## ordered Al0.125Ga0.875P0.875Sb0.125 [Cm]
GFN1-xTB (tight binding) results
formation energy referenced to the Cm phases of Ga8P7Sb and Al8P7Sb: -19.24 meV/atom